{"formula": "Y2BiO2", "sg": "I4/mmm", "xc": "r²SCAN+rVV10", "formation energy [eV per atom]": -2.99}
{"formula": "Y3ThP4", "sg": "Cmmm, orthorhombic", "xc": "r²SCAN+rVV10", "density [g/cm³]": 5.54, "energy above competing phases [meV/atom]": 2, "cohesive energy [eV/atom]": 6.06, "states at Fermi level [per eV per atom]": 0.21}
{"formula": "TlSmS2", "sg": "R-3m, rhombohedral", "xc": "r²SCAN+rVV10", "density [g/cm³]": 6.48, "energy above competing phases [meV/atom]": -17}
{"formula": "Pd5ZnS", "sg": "P4/mmm, tetragonal", "xc": "r2SCAN", "net magnetic moment [μB per atom]": 0.00}
{"formula": "Ho2PoS2", "sg": "Immm, orthorhombic", "xc": "r²SCAN+rVV10", "formation energy [eV per atom]": -2.04}
{"formula": "chalcopyrite ZnSnP2", "sg": "I-42d, tetragonal", "xc": "r²SCAN+rVV10, for its lowest face", "surface energy [J/m²]": 0.96, "ionisation energy of the face [eV]": 5.38}
{"formula": "Ca7NiSc16Se32", "sg": "C2/m", "case": "(22-1) surface", "xc": "r2SCAN", "surface energy [J/m²]": 0.41}
{"formula": "MgRh2Si", "sg": "Fm-3m, cubic", "case": "(110) facet", "xc": "r2SCAN", "work function [eV]": 4.37}
{"formula": "Na3Mg2SbS6", "sg": "C2/m, monoclinic", "case": "(10-1) facet", "xc": "r2SCAN", "surface energy [J/m²]": 0.38}
{"formula": "SiSe2", "sg": "P21/c, monoclinic", "case": "Bi-on-Se substitution", "xc": "r²SCAN+rVV10, against HSE06's band edges", "defect's donor level, below the conduction-band bottom [eV]": 2.15, "defect's acceptor level, above the valence-band top [eV]": 2.19, "defect's deepest level, from the nearer band edge [eV]": 1.09, "peak of the defect's emission [eV]": 1.98, "defect's classical barrier to capture [eV]": 4.82}
{"formula": "CdAlSbTe", "sg": "R3m, rhombohedral", "xc": "derived from a search for surface states (r²SCAN+rVV10)", "share of the crystal's semilocal gap that the face keeps [%]": 97}
{"formula": "Ge5Se6", "sg": "C2/m, monoclinic", "case": "(10-1) facet", "xc": "r2SCAN", "work function [eV]": 5.01}
{"formula": "Hf24CrGe15", "sg": "Imm2, orthorhombic", "xc": "r2SCAN", "bulk modulus [GPa]": 140}
{"formula": "Pd6Cu7", "sg": "I4/mmm", "xc": "r2SCAN", "density [g/cm³]": 10.55, "energy above competing phases [meV/atom]": 1, "cohesive energy [eV/atom]": 4.11, "states at Fermi level [per eV per atom]": 0.32}
{"formula": "TiCu2", "sg": "Cmcm, orthorhombic", "case": "H at an interstitial site", "xc": "r2SCAN", "binding energy of one added H atom [eV]": -0.20, "volume that one added H atom takes up [Å³]": 3.2, "change of the cell's net moment with one H atom added [μB]": 0.35}
{"formula": "Mg", "sg": "P4132", "xc": "r²SCAN+rVV10", "density [g/cm³]": 1.76, "cohesive energy [eV/atom]": 1.78, "states at Fermi level [per eV per atom]": 0.385, "measured": "Mg (P63/mmc): cohesive energy = 35 kcal/mol (298 K); Mg (phase not stated): density = 1.74 g/cm³ (hexagonal)"}
{"formula": "MnCo2Al8", "sg": "Cmmm", "case": "no spin", "xc": "r2SCAN", "density [g/cm³]": 3.68, "cohesive energy [eV/atom]": 3.89, "states at Fermi level [per eV per atom]": 0.58}
{"formula": "HgGaAlS4", "sg": "I-4, tetragonal", "xc": "r2SCAN", "density [g/cm³]": 4.42, "energy above competing phases [meV/atom]": 2, "cohesive energy [eV/atom]": 3.50}
{"formula": "AgIn3As2Te2", "sg": "P-4m2, tetragonal", "xc": "HSE06", "volume [Å³ per atom]": 31.2}
{"formula": "Sn4GeTe4Se", "sg": "R3m, rhombohedral", "xc": "HSE06", "calculated least direct gap [eV]": 0.45, "calculated band gap with spin-orbit coupling [eV]": 0.18}
{"formula": "Al2CS", "sg": "R-3m", "xc": "a fit to the RPA's screening (on r²SCAN's bands)", "inverse range of the screening [Å⁻¹]": 1.29}
{"formula": "Mg4Te3Se", "sg": "I-42m", "xc": "r2SCAN", "electronic permittivity by r2SCAN": 4.83}
{"formula": "Na2PdBr6", "sg": "P21/c, monoclinic", "case": "(111) facet", "xc": "r²SCAN+rVV10", "surface energy [J/m²]": 0.27}
{"formula": "ThIr3", "sg": "Pm-3m, cubic", "case": "(210) facet", "xc": "r2SCAN", "work function [eV]": 3.87}